Calculated properties

CHGNet 0.3.0 (machine-learned potential) run on TaSi2 (I4/mmm), (001) surface, 12.3 Å film finished: specific surface energy = 0.7 J/m^2
DFT-PBEsol run on ilmenite-type MnGeO₃, neutral native O interstitial (Oᵢ), 40-atom supercell, referenced to the pure elements finished: defect formation enthalpy ΔHf = 2.1 eV
DFT (LDA) run on (101̄0)-oriented GaNb₂C surface (P6₃/mmc, #194), d_slab = 8.0 Å finished: average nearest-neighbor distance ⟨dNN⟩ = 2.258 Å, z_max − z_min of the slab's atomic positions = 6.807 Å, smallest interatomic separation = 2.097 Å
DFT-PBEsol run on ordered In₀.₈Ga₀.₂As (Cm, #8) finished: atomic volume = 27 Å³ per atom
DFT-HSE06 run on (1 1 0)-oriented SnZnSb₂ surface (I4̄2d, #122), d_slab = 6.7 Å finished: electron affinity = 4.6 eV
DFT-HSE06 run on GaAlInScO₆ (R3, #146) finished: theoretical band gap Eg = 4.8 eV
DFT-PBEsol run on vacancy-ordered double perovskite WRb₂Cl₆ (Fm3̄m, #225), neutral Rb vacancy defect (Vac_{Rb}), 36-atom supercell, referenced to the pure elements finished: defect formation enthalpy ΔHf = 2.8 eV
DFT-r2SCAN run on TlRbCl₃ (Fm3̄m, #225) finished: theoretical band gap Eg = 1.1 eV
DFT-PBEsol run on PtNi₃Si₄ (Pm, #6), neutral Pt-on-Ni antisite defect (Pt_{Ni}) (site 2 of 3), 32-atom supercell, referenced to the pure elements finished: defect formation enthalpy ΔHf = -0.1 eV
DFT-r2SCAN run on CuGaW2O8 (P2), neutral W vacancy (6-fold site), 24-atom cell, from the pure elements finished: defect formation enthalpy ΔHf = 12.2 eV
vdW-DF-C09 run on CoNiSi4 (R-3m), (11-20) surface, 7.5 Å film finished: work function Φ = 4.9 eV
RPBE run on ordered PtGe₀.₅Si₀.₅, (100) thin film, with a thickness of about 7 Å, orientation given in the ordered crystal's own axes finished: work function Φ = 4.6 eV